First-principles data

hexagonal intermetallic Zr3Sn (space group No. 194)
functional: MACE-MPA-0 (machine-learned potential)
remark: doubtful: the cell is unstable against strain in DFT
elastic constant C44: 42.11 GPa
Poisson's ratio (Hill average): 0.422